Computed values

missing oxygen atom in amorphous In-Zn oxide with an In-to-Zn atomic ratio of 1:2 (model 1 (156 atoms/cell)) was studied in r²SCAN (remark: a learned potential made the glass; not checked against measurements), where its mean O-site energy relative to the most stable form identified, over all O sites, +2 charge state, local relaxations only equals 1.62 eV and its std. dev. of the energy over all O sites, charge +2, locally relaxed structures equals 0.63 eV.
missing oxygen atom in amorphous In-Zn oxide with an In-to-Zn atomic ratio of 2:1 (model 8 (168 atoms/cell)) was studied in r²SCAN (remark: a learned potential made the glass; not checked against measurements), where its mean O-site energy relative to the most stable form identified, over all O sites, +2 charge state, local relaxations only equals 1.74 eV and its std. dev. of the energy over all O sites, charge +2, locally relaxed structures equals 0.64 eV.
Within r²SCAN, interstitial H in amorphous In-Ga-Zn oxide (In:Ga:Zn = 2:3:1) (174-atom sample no. 4) (remark: a learned potential made the glass; not checked against measurements) is found to have an average site energy over all O sites, referenced to the lowest-energy configuration found, q = +1 of 0.98 eV and a root-mean-square deviation of the site energy from its mean over all O sites, q = +1 of 0.38 eV.
V_O in a-In-Ga-Zn-O (In:Ga:Zn = 4:1:1) (model 5 (174 atoms/cell)) was studied in r²SCAN (remark: a learned potential made the glass; not checked against measurements), where its mean O-site energy relative to the most stable form identified, over all O sites, +2 charge state, local relaxations only equals 1.66 eV and its std. dev. of the energy over all O sites, charge +2, locally relaxed structures equals 0.60 eV.
missing oxygen atom in amorphous In-Ga oxide with an In-to-Ga atomic ratio of 3:1 (model 7 (180 atoms/cell)) was studied in r²SCAN (remark: a learned potential made the glass; not checked against measurements), where its mean O-site energy relative to the most stable form identified, over all O sites, +2 charge state, local relaxations only equals 1.81 eV and its std. dev. of the energy over all O sites, charge +2, locally relaxed structures equals 0.69 eV.
V_O defect in amorphous InGaZnO4 (model 4 (168 atoms/cell)) was studied in r²SCAN (remark: a learned potential made the glass; not checked against measurements), where its mean O-site energy relative to the most stable form identified, over all O sites, +2 charge state, local relaxations only equals 1.64 eV and its std. dev. of the energy over all O sites, charge +2, locally relaxed structures equals 0.73 eV.
Within r²SCAN, H interstitial in amorphous In-Ga-Zn-O (In:Ga:Zn = 10:1:1) (model 5 (177 atoms/cell)) (remark: a learned potential made the glass; not checked against measurements) is found to have an average site energy over all O sites, referenced to the lowest-energy configuration found, q = +1 of 0.83 eV and a root-mean-square deviation of the site energy from its mean over all O sites, q = +1 of 0.40 eV.
Within r²SCAN, an O vacancy in amorphous Ga2O3 (180-atom sample no. 4) (remark: a learned potential made the glass; not checked against measurements) is found to have a mean O-site energy relative to the most stable form identified, over all O sites, +2 charge state, local relaxations only of 1.69 eV and a std. dev. of the energy over all O sites, charge +2, locally relaxed structures of 0.91 eV.